{"compound": "GeSiO4", "space_group": "P21/c", "method": "DFT-LDA", "remark": "doubtful: it includes the strain energy of another functional's geometry", "energy of formation [eV per atom]": -2.57}